- amorphous In-Ga-Zn oxide (In:Ga:Zn = 5:1:6), O atom (bonded to 2 In and 1 Zn; 2.91 Å from the defect) at interstitial H (charge -1; as a hydroxyl; nearest metals Zn at 2.3 Å, Zn at 2.4 Å, In at 2.7 Å, In at 2.7 Å and In at 3.1 Å): HSE06 on r2SCAN geometries (remark: such values missed their lab check; a learned potential made the glass; metals trap two of the electrons, and in HSE06 such forms are almost never as stable as charge +1; includes a lasting rearrangement of the glass) nuclear quadrupole coupling constant C_Q of ¹⁷O -5.42 MHz
- P21/c Hf0.5Zr0.5O2 with 6.25% of the cations replaced by Ti, epitaxially strained to the (001) plane of the polar phase at -2% biaxial strain, in its own lowest-energy orientation, single Hf15Zr15Ti2O64 SQS: GGA-PBEsol (remark: not checked against measurements) ε_r^S (static, mean) 19.6, ε_⊥ at constant strain (long axis ∥ film normal, twofold axis in the film plane) 16.3, mean optical dielectric constant 5.30, lowest eigenvalue of the clamped static dielectric tensor 15.9, middle principal static relative permittivity at fixed strain 20.8, maximum principal static dielectric constant, strain-clamped 22.0
- surface step RuCl4(ads) → RuCl3(ads) + Cl(ads) on CsCl-structured RuSi(110) with mixed Ru/Si termination: harmonic transition-state theory on rev-vdW-DF2 (remark: this method missed its lab check on barriers; further bonds break past the saddle) log10 k_f(200 °C) in s⁻¹ 9.5, log10 k_f(300 °C) in s⁻¹ 10.1, log10 k_f(400 °C) in s⁻¹ 10.6, common logarithm of the rate constant of the back reaction in s⁻¹ per site, at 300 °C and unit coverages 9.7, log10 of the reaction probability per gas-surface collision at 300 °C 0.0
- amorphous InGaZnO4 quenched at 3 K/ps, O atom (neighbours Ga at 1.94 Å (which has 5 O), Zn at 2.01 Å (4 O), In at 2.06 Å (4 O); 2.79 Å from the defect) at an O vacancy (charge 0; the missing O was bonded to 1 Ga and 2 Zn; nearest metals Ga at 1.4 Å, Zn at 1.8 Å, Zn at 1.9 Å, Ga at 2.9 Å and Ga at 3.0 Å): r²SCAN (remark: not checked against measurements; a learned potential made the glass; with the core hole its sign may differ) initial-state O 1s core-level shift (CLS) from the mean O binding energy in the defect-free film -0.53 eV, O 1s binding energy shift in the initial-state approximation, relative to the same atom without the defect -0.52 eV
- gaseous Fe(CO)3(NMe3), name: tricarbonyl(trimethylamine)iron: ωB97M-V//ωB97X-D3(BJ) (remark: not checked against measurements; spin-contaminated) EA_vert 0.09 eV, adiabatic electron affinity 0.53 eV, first VDE of the corresponding monoanion 1.10 eV
- alpha-germanium, carbon–hydrogen complex (C_Ge–H_i), at the measured lattice, charge -1, C3v symmetry, local vibrational mode: the highest of 4, mainly a stretch of C-H: r²SCAN H→D isotope shift of the defect's harmonic vibrational frequency -778.2 cm^-1, H/D wavenumber ratio in the harmonic approximation on deuteration of the defect 1.364, harmonic vibrational frequency shift on substituting ¹³C for the defect's ¹²C -8.1 cm^-1
- substitutional Sb at the Zr site 1.1 Å below the Si-terminated ZrSi2(021) surface, axes c < a < b, Sb relaxes off the site: r2SCAN+rVV10 on rescaled rev-vdW-DF2 geometries (remark: the same calculation in rev-vdW-DF2 missed its lab check on pure metals; reference state: metastable, as a structure with a displaced host atom lies lower) solute segregation energy (zero at the corresponding site 4.6 Å deep, negative where this site is more stable) -2.16 eV
- unsupported (110) nanosheet comprising 3 cationic layers of t-ZrO2 (P42/nmc), indices based on a 3.6 × 3.6 × 5.2 Å unit cell, bare surfaces: r2SCAN on r2SCAN+rVV10 geometries (remark: not checked against measurements) energy of the uncleaved crystal above the bulk monoclinic phase (space group P21/c) 79.8 meV per cation
- gaseous NbI3, name: niobium triiodide: ωB97X-D3(BJ) harmonic frequency ω_1 (of 6 modes, lowest first) 26 cm^-1, harmonic frequency ω_2 (of 6 modes, lowest first) 40 cm^-1, harmonic frequency ω_3 (of 6 modes, lowest first) 46 cm^-1, harmonic frequency ω_4 (of 6 modes, lowest first) 175 cm^-1, harmonic frequency ω_5 (of 6 modes, lowest first) 256 cm^-1, harmonic frequency ω_6 (of 6 modes, lowest first) 304 cm^-1
- reaction Ru(EtCp)(dmpd)* → Ru(EtCp)* + dmpd* on Ru(0001) precovered with 1.3 (EtCp) per nm², 1.59 nm² cell, dmpd: 2,4-dimethylpentadienyl: harmonic transition-state theory on RPBE//rev-vdW-DF2 (remark: only an estimate, as no saddle converged; may be too fast, as any rise to the separated fragments isn't counted; the reactant is unbound in this method, so this means little) log10 k_f(200 °C) in s⁻¹ -11.9, log10 k_f(300 °C) in s⁻¹ -7.4, log10 k_f(400 °C) in s⁻¹ -4.2
- Au(111) (clean surface), ordered monolayer of the thiol C12H26S (R-SH → RS* + ½ H2, R = dodecyl), 5.49 molecules/nm², 2 per cell: r2SCAN+rVV10 on rev-vdW-DF2 geometries (remark: not checked against measurements; without the herringbone reconstruction) φ (uncoated substrate) 5.28 eV
- the reaction CH2CHN* → CHCHN* + H* on Al/Ni-terminated NiAl(110): harmonic transition-state theory on rev-vdW-DF2 (remark: this method missed its lab check on barriers) log10 k_f(200 °C) in s⁻¹ 6.2, log10 k_f(300 °C) in s⁻¹ 7.4, log10 k_f(400 °C) in s⁻¹ 8.3, common logarithm of the rate constant of the back reaction in s⁻¹ per site, at 300 °C and unit coverages 8.4